Al at the (10-13)[1-210] symmetric tilt grain boundary in hcp Ru (replacing Ru, 1.5 solute atoms per nm²) was studied in PBEsol + Landauer transport (remark: the same calculation in r2SCAN missed its lab check on pure metals' clean boundaries; may not be converged), where its excess specific resistance relative to the clean boundary equals 0.087 fΩ m², its specific resistance equals 0.408 fΩ m², its mean electron reflection probability equals 41.7 % and its area-normalized Landauer conductance equals 1.022 ×10¹⁵ S/m².
H impurity at an interstitial site in the Σ75 asymmetric GB of fcc Cu, θ = 52.2°, (3 -4 0)/(2 -11 10) (rank 3 among 151 sites, lowest MLIP energy first, solute density 1.04 nm⁻²) was studied in PBEsol + Landauer transport (remark: the same calculation in r2SCAN missed its lab check on pure metals' clean boundaries; may depend on the cell's size; may not be converged), where its excess specific resistance relative to the clean boundary equals 0 fΩ m², its specific resistance equals 0.195 fΩ m², its mean electron reflection probability equals 18.6 % and its area-normalized Landauer conductance equals 0.9518 ×10¹⁵ S/m².
Within r2SCAN + Landauer transport, O solute at the bcc Mo Σ3 (110) twist boundary (interstitial segregant, 2.37 atoms/nm² of boundary) (remark: this method missed its lab check on pure metals' clean boundaries; may not be converged) is found to have an excess specific resistance relative to the clean boundary of 0.19 fΩ m², a specific resistance of 0.950 fΩ m², a mean electron reflection probability of 52.4 % and an area-normalized Landauer conductance of 0.5510 ×10¹⁵ S/m².